First-principles data

crystal  case  functional  remark  standard-state Gibbs free energy change (25 °C) [kJ mol⁻¹]
aqueous conversion of [CoCl4(OH)]²⁻ (trigonal bipyramidal, quintet) to [CoCl4(OH)(H2O)]²⁻ (octahedral, singlet)  balanced with H2O(l)  ωB97M-V/SMD//B3LYP-D4 with no outer waters  not checked against measurements  34.2
the aqueous conversion of [As(C2O4)(OH)] (trigonal pyramidal, singlet, ligand bound by 2 carboxyl O) to [As(C2HO4)(OH)2] (trigonal pyramidal, singlet, ligand bound by 1 carboxyl O, protonated at carboxyl O)  balanced by liquid water; ligand, in any protonation state: oxalate  PBE0-D3(BJ)/SMD//B3LYP-D4 with no outer waters  not checked against measurements  12.1
aqueous conversion of [Ni(C2O4)2(H2O)2]²⁻ (octahedral, triplet, ligand bound by 4 carboxyl O) to [Ni(C2O4)2]²⁻ (square planar, singlet, ligand bound by 4 carboxyl O)  balanced by liquid water; ligand, in any protonation state: oxalate  LC-ωPBE-D3(BJ)/SMD//B3LYP-D4 with no outer waters  not checked against measurements  39.3
aqueous conversion of [MoCl2(OH)3(H2O)]⁻ (distorted octahedral, triplet) to [MoCl2(OH)3]⁻ (trigonal bipyramidal, triplet)  balanced with H2O(l)  PBE0-D3(BJ)/SMD//B3LYP-D4 with no outer waters  not checked against measurements  -15.9